DFT results

r²SCAN on r²SCAN+rVV10 geometries gives a Cl atom (bonded to Al, and to Hf of the surface) of intact adsorbed AlMeCl2 on hydroxylated monoclinic HfO2(-111), with 2.3 terminal OH and 2.3 bridging OH per nm² (coverage 0.76 per nm²) (remark: a bond of the surface opens) a Bader atomic charge q(Cl) in the electronic ground state of -0.75 e, a final-state partial charge on Cl from Bader analysis, including the charge of the core hole of -0.01 e and a screening electrons gained by the adsorbate with the core hole (Bader count, which overstates charge transfer) of 0.21.
r²SCAN ΔSCF on r²SCAN+rVV10 geometries predicts that a Cl atom (bonded to Mo) of intact adsorbed MoCl5 on (101) surface of α-cristobalite SiO2 with a single-silanol density of 4.9 nm⁻² (coverage 0.61 per nm²) (remark: its lab check passed, but had no case like this) has a Cl 2p3/2 binding energy (referenced to the vacuum level of the adsorbate-free surface, calibrated to one measured line) of 205.21 eV.
PBEsol gives titanium atoms randomly occupying tungsten lattice sites in tungsten carbide in P-6m2 (2.9 per 100 lattice sites, or 6% of the W sites) an RMS atomic displacement from lattice sites of 0.01 Å and a largest principal strain against the perfect crystal at equal volume, in any cell, uncertain by up to 2 points of 0.1 %.
r²SCAN gives an N-vacancy–2H complex near the interface of a Si3N4 overlayer on the polar Al0.25Ga0.75N faces (1.4 Å into the Al0.25Ga0.75N from interface 1, the metal face, (0001), of Al0.25Ga0.75N against Si3N4) (remark: one site in one model; the passivant doesn't stay bonded at the defect; its depth differs with its charge; not checked against measurements) a binding energy (positive if bound) relative to 2 separate atoms of interstitial H 5.8 Å into the Al0.25Ga0.75N (Fermi level at the VBM of Al0.25Ga0.75N) of 0.44 eV and a binding energy (positive if bound) relative to 2 separate atoms of interstitial H 5.8 Å into the Al0.25Ga0.75N (Fermi level at mid-gap of Al0.25Ga0.75N) of 0.61 eV.
RPBE ΔSCF on r²SCAN+rVV10 geometries gives an F atom (in F5Mo; bonded to Mo, and to Cu of the surface; F-Mo 2.04 Å, F-surface Cu 2.09 Å; one of 2 alike) of the adsorbed product of the step MoF6 → MoF5* + F* on clean Cu(111) surface (coverage 1.14 per nm²) (remark: its lab check passed, but had no case like this; may be in another magnetic state; the product may have lower forms) a BE(F 1s) relative to the Fermi edge with single-line experimental calibration of 682.99 eV.
TASK gives Zn_Al point defect close to the interface of amorphous Al2O3 on amorphous InGaZnO4 (4.9 Å into the amorphous Al2O3 from interface 2, at a site bonded to 5 O) (remark: one site in one model; shallow levels aren't counted) a lowest-formation-energy charge state with the Fermi level at the valence band edge of amorphous InGaZnO4 of 0.00 e and a most stable charge state when EF lies at the CBM of a-InGaZnO4 of -1 e.
r²SCAN on r²SCAN+rVV10 geometries predicts that an O atom (in C5MoO5; bonded to C; one of 2 alike) of reacted Mo(CO)6 (split into C5MoO5 (on Ni) and CO (on Ni)) on clean Ni(111) surface (coverage 1.20 per nm²) (remark: other products may be lower; a charge-transfer final state, so the main line may lie higher) has a final-state partial charge on O from Bader analysis, including the charge of the core hole of -0.72 e and a screening electrons gained by the adsorbate with the core hole (Bader count, which overstates charge transfer) of 0.90.
RPBE gives Ti diffusion along the Σ19 (331)[1-10] symmetric tilt grain boundary in fcc Al (remark: the same calculation in r2SCAN missed its lab check) an energy of substitutional Ti relative to the lowest-energy Ti configuration there of 0.00 eV, an E(Ti_Al + V_Al pair) − E(most stable Ti state there) of 0.45 eV and an energy penalty for Ti as an interstitial or interstitialcy relative to its most stable state there of 0.34 eV.
r²SCAN with a full core hole predicts that an O atom (of a hydroxyl; neighbours Ga at 1.85 Å (which has 4 O), Ga at 2.09 Å (5 O); H at 0.987 Å; 0.99 Å from the defect) at interstitial H (charge +1; as a hydroxyl; nearest metals Ga at 2.3 Å, Ga at 2.4 Å, Ga at 2.6 Å, Zn at 2.6 Å and Zn at 3.0 Å) in amorphous Ga-Zn oxide (Ga:Zn = 2:1) (1 eV broadening, energy scale calibrated to ZnO's measured peak) (remark: such values missed their lab check; a learned potential made the glass) has an O K-edge onset energy (σ = 0.25 Mb) of 533.38 eV, an O K-edge XAS intensity-weighted average energy (IWAE, 528–548 eV) of 539.73 eV, a location of the 1st of 3 maxima in the O K-edge absorption cross-section of 534.8 eV, an O K-edge NEXAFS peak energy (2nd peak out of 3) of 538.1 eV and an energy position of peak 3 of 3 in the O K-edge absorption spectrum of 541.0 eV.
ωB97M-V//ωB97X-D3(BJ) gives the gas-phase oxidative addition NbCp(CO)3 + CH3CH2I → Nb(C2H5)CpI(CO)3 an Eckart tunnelling correction κ for the highest-energy TS at 100 °C of 1.1, an Eckart tunnelling correction κ for the highest-energy TS at 200 °C of 1.1, an Eckart tunnelling correction κ for the highest-energy TS at 300 °C of 1.1 and an Eckart tunnelling correction κ for the highest-energy TS at 400 °C of 1.
PBEsol on HSE06 geometries predicts that Mg on Si's site next to P on Si's site in beta-Si3N4 in P63/m (charge 0, spin 1/2, about C1 symmetry) has a sum of Mg atomic spin populations of 0.00 electrons, a sum of N atomic spin populations of 0.99 electrons, a sum of P atomic spin populations of 0.00 electrons and a sum of Si atomic spin populations of 0.01 electrons.
r²SCAN predicts that an O atom (bonded to 2 In and 2 Zn; to 3 In and 1 Zn without the defect; 3.84 Å from the defect) at an O vacancy holding one H (charge -1; as H on metal; the missing O was bonded to 4 In; nearest metals In at 2.0 Å, In at 2.2 Å, In at 2.3 Å, In at 2.4 Å and Zn at 3.3 Å) in amorphous In-Zn mixed oxide with a molar In-to-Zn ratio of 5:1 (remark: such values missed their lab check; a learned potential made the glass; it may ionize in a larger cell; metals trap two of the electrons, and in HSE06 such forms are almost never as stable as charge +1) has a C_Q (e²qQ/h) of ¹⁷O of -2.23 MHz and a ηQ of 0.48.
r²SCAN+rVV10 gives the band of the antisymmetric W-F stretch of F bonded to W (mixed with the W-O stretch of OH bonded to Ga and W; the lower in wavenumber of 2 such; one mode per cell) at the reacting site before the step O-WF5* + H2O → O-WF4(OH)* + HF (earlier: WF6 binds at O-H and loses F as HF) on InGaZnO4 (amorphous, surface OH: 6.9 nm⁻²) (1.2 nm² cell) (remark: not checked against measurements; one small patch, and a learned potential made the glass; less sure, as it couples to atoms that were held) a per-cell infrared absorption intensity for light polarized normal to the surface of 8.8 km/mol.
PBEsol on rescaled r²SCAN geometries predicts that a pair of substitutional manganese (replacing rhodium) and interstitial oxygen atoms in rhodium in Fm-3m (108-site supercell, 4.19 Å apart, sharing 1 host neighbour, O beside 4 Rh) (remark: not checked against measurements) has a binding energy (positive for attraction) of 0.100 eV.
r²SCAN + T-matrix and Boltzmann transport predicts that I at a substitutional site (I_Si) in diamond cubic silicon in Fd-3m (charge +2, 1 unpaired electron, no free-carrier scattering) (remark: this method missed its lab check on dopants that give free carriers; leaves out scattering by the defect's spin or reorientation) has a kL (300 K, defect conc. 1e17 cm⁻³) of 163 W/mK, a κL at 300 K with 1 × 10¹⁸ defects/cm³ of 154 W/mK, a lattice thermal conductivity (LTC) with 1 × 10^19 defects/cm^3 at T = 300 K of 117 W/mK and a kph (300 K, defect conc. 1e20 cm⁻³) of 55.1 W/mK.
optB88-vdW on rev-vdW-DF2 geometries gives an ordered monolayer of the alcohol C10H5F17O (R-OH → RO* + ½ H2, R = 1H,1H,2H,2H-perfluorodecyl) on bare Co(0001) surface (3.81 molecules per nm², 2 per cell) (remark: not checked against measurements; noisy by about 0.05 eV) a work function of the unfunctionalized surface of 5.24 eV.
DD-RSH-CAM gives a K-for-Ga substitution (K_Ga) in cubic gallium phosphide a d_min(K–P), q = 0 of 2.78 Å, an off-centre displacement of the K atom at charge 0 of 1.21 Å, a d_min(K–P), q = -1 of 2.70 Å, an off-centre displacement of the K atom at charge -1 of 1.05 Å, a d_min(K–P), q = -2 of 2.71 Å and an off-centre displacement of the K atom at charge -2 of 0.98 Å.
DD-r²SCAN predicts that a vanadium-for-Si substitution next to a Sc-for-Si substitution in 4H-silicon carbide (in its lowest form at each charge) (remark: not checked against measurements) has a relaxation volume for q = -1, EF at the VBM of 13.7 Å^3, a charge-state -1 relaxation volume, Fermi level pinned to the conduction band edge of 13.2 Å^3, a strain derivative of the defect formation energy, dE_f/dε, for biaxial tension in the (001) plane, q = -1, EF at the VBM of -383 meV/%, a lowest slope of formation energy vs. tensile strain among defect orientations, uniaxial stress along [100], charge -1, Fermi level at the valence band maximum of -173 meV/% and a maximum strain derivative of the defect formation energy over orientations, uniaxial tension along [100], charge state -1, Fermi level at the VBM of -122 meV/%.
DD-r²SCAN predicts that a Fe-for-Zr substitution (Fe_Zr) in monoclinic zirconia in P21/c (net spin 6 μB at charge +2 and 5 μB at charge +1) (remark: the host also self-traps holes; such values missed their lab check) has an E_abs for hole photoemission to the valence band from q = +2 (vertical) of 2.09 eV.
RPBE//r²SCAN+rVV10 gives the ligand transfer F* + Ga(CH3)3 → CH3* + GaF(CH3)2, which hands CH3 to a top Li atom (originally bonded to 5 F) on (100) LiF (1.18 nm² cell) (remark: not checked against measurements; the ligand ends on another atom) a reaction energy from the separated reactants to the separated products of 2.26 eV.
r²SCAN on r²SCAN+rVV10 geometries predicts that a substrate-free ZrO2 film with a thickness of 6 cation layers, cut parallel to the (010) plane of the polar Pca21 crystal (polar axis c, 2×1 cell, bare, doped with 2 Gd for Zr and 1 O vacancy per 54 Å² cell, dopants in the second cation layer) (remark: the same calculation in r2SCAN+rVV10 missed its lab check; the doped film is only metastable; the doped film is only metastable with the dopants in the middle; includes a rearrangement of a face with the dopants in the middle) has a segregation energy E_seg relative to the centre of the film (negative if favourable) of 0.217 eV per Gd.
r²SCAN gives a regular O atom near the interface of SiO2 on Si0.5Ge0.5(001) strained to Si (0.3 Å into the Si0.5Ge0.5 from interface 1, total charge +1, reaction: H in a bond of the channel → H on the interface's O) (remark: one path at one site in one model; not checked against measurements) a total-energy change from initial to final state of 0.30 eV.
PBEsol on HSE06 geometries predicts that the N-F pair (N_O–F_O) in theta-alumina (charge -1, spin 1/2, on the O site with 3 Al at a mean 1.83 Å and the O site with 4 Al at a mean 1.93 Å, about C1 symmetry, nucleus: O with 3 Al at 1.77 to 1.79 Å, 1.77 Å from the atom with the most spin) (remark: this charge is never the stable one) has an isotropic ¹⁷O hyperfine constant A_iso of -140 MHz, an axial component of the ¹⁷O hyperfine tensor, (A∥ − A_iso)/2 of -9.08 MHz, a ¹⁷O quadrupole coupling constant of 2.93 MHz and a local spin population from Voronoi analysis of 0.072 electrons.
r²SCAN predicts that V_O–N complex near the a-SiO2/a-InGaZnO4 interface (0.8 Å into the amorphous InGaZnO4 from interface 1) (remark: one site in one model; a lower structure may be missing; includes a wider rearrangement of the stack; an unsure charge correction; not checked against measurements) has a binding energy of N relative to a free N atom (positive if bound), Fermi level at the VBM of amorphous InGaZnO4 of 7.46 eV and a detachment energy of nitrogen as a free atom when the Fermi level lies at midgap of amorphous InGaZnO4 of 5.19 eV.
RPBE//rev-vdW-DF2 gives the reaction AlH(CH3)2* → AlH(CH3)* + CH3* on Al/Sc-terminated Al3Sc(111) precovered with 2.5 acac per nm² (2.03 nm² cell, acac: acetylacetonate) (remark: this method puts whole depositions too far uphill) a reaction energy relative to isolated adsorbed species, without coadsorbate interactions of -0.07 eV.
harmonic transition-state theory on r²SCAN+rVV10//rev-vdW-DF2 gives the reaction NiCp(NO)* → Ni(Cp)* + NO* on Al-terminated NiAl(100) (remark: the same calculation in rev-vdW-DF2 missed its lab check on barriers; an adsorbate's ring lies on the surface, and has nearly left its metal; it probably has a faster way to split; no saddle, as the path falls straight to the products) a log10 of the forward rate constant in s⁻¹ at 200 °C of 11.3, a log10 of the forward rate constant in s⁻¹ at 300 °C of 11.5 and a log10 of the forward rate constant in s⁻¹ at 400 °C of 11.7.
HSE06 predicts that V_As near the Al2O3/In0.5Ga0.5As(110) interface (7.1 Å into the In0.5Ga0.5As from interface 1, the upper (110) face of In0.5Ga0.5As against Al2O3, at a site bonded to 2 Ga + 2 In) (remark: one site in one model; one charge is only metastable; this method missed its lab check) has a ΔQ between the relaxed geometries of charge states +1 and 0 of 7.8 amu^½ Å.
r²SCAN+rVV10 gives the reaction GeCl2(g) + Cl* → GeCl3* (insertion in a surface bond) at a surface Ge atom on Cl-terminated Ge(001)-(2×1) (2.56 nm² cell) (remark: not checked against measurements) an E_ads of the unreacted molecule (negative = bound) of -0.34 eV and a reaction energy with the separated reactants as the zero of energy, to the product of -0.89 eV.
PBEsol on r²SCAN geometries predicts that Zn substituting for Ta at the unstable stacking fault for 1/2[1-11] slip on (110) in tantalum in Im-3m (remark: not checked against measurements) has a segregation energy at the site closest to the fault plane (negative = bound) of -0.109 eV.
RPBE ΔSCF on r²SCAN+rVV10 geometries gives a C atom (bonded to 4 C; one of 2 alike) of intact adsorbed 2,2,6,6-tetramethyl-3,5-heptanedione (enol) on clean Mo(110) surface (coverage 0.65 per nm²) (remark: its lab check passed, but had no case like this) a BE(C 1s) relative to the Fermi edge with single-line experimental calibration of 285.49 eV.
rev-vdW-DF2 gives single Cu atom adsorbed on θ-CuAl2(001) (Al termination) bearing 6.8 preadsorbed I per nm² (1.46 nm² cell) (remark: this method missed its lab check on clean surfaces; the surface itself rearranges; an adsorbed atom has sunk below the surface; an adsorbed state may be short-lived) a ΔE_form vs. Cu(s) of -0.18 eV and an adsorption energy penalty vs. the clean surface (positive = weaker binding) of -0.57 eV.
PBEsol predicts that aluminum cluster (n = 6) on a bare RuAl(110) substrate (lowest heaped or upright form) has a minimum intra-cluster Al-Al bond length of 2.55 Å, a d_min(Ru_surf) of 2.34 Å, a Σq_Bader over the cluster atoms of 4.45 e, a net Hirshfeld spin moment of the cluster of 0.0 Bohr magnetons and a cluster adhesion energy referenced to the unrelaxed gas-phase cluster in its supported shape (positive means bound) of 15.78 eV.